DFT results

LiO₂Br in Cmcm, No. 63 by RPA@r2SCAN (remark: doubtful: it includes the strain energy of another functional's geometry) => formation energy from the elements -0.76 eV atom⁻¹